At the rev-vdW-DF2 level, H2 adsorbed on Si-terminated PtSi(011) (axes b < a < c) precovered with 5.1 H per nm² (1.58 nm² cell) shows a net Bader charge of the adsorbate of -0.01 e, an adsorption-induced work function shift Δφ of -0.01 eV and an upper end of the adsorbate's harmonic vibrational spectrum of 4266 cm-1. At the TASK level, hafnium on the silicon site near the HfO2/silicon(001) interface (8.1 Å into the Si from interface 2, the lower (001) face of Si against HfO2, at a site bonded to 4 Si) (remark: one site in one model; includes a wider rearrangement of the stack; its depth differs with its charge) shows a defect effective U parameter centered on charge state +1 of -0.42 eV. At the HISS level, interstitial O near the interface of amorphous HfO2 on amorphous Al2O3 (0.9 Å into the amorphous HfO2 from interface 1, bonded to 1 Hf + 1 O at charge +2, bonded to 2 Al + 1 Hf at charge -2) (remark: one site in one model; includes a wider rearrangement of the stack; not converged with the cell's size; the same calculation in HSE06 missed its lab check) shows a defect effective U parameter centered on charge state +1 of 0.73 eV. At the binary-encounter-Bethe (BEB) theory on G0W0 levels//ωB97X-D3(BJ) level, gaseous Ti(NMe2)4 (name: tetrakis(dimethylamido)titanium (TDMAT)) (remark: not checked against measurements) shows a peak total electron-impact ionisation cross-section of 40.3 Å² and an E(σ_max) for electron-impact ionization of 72 eV.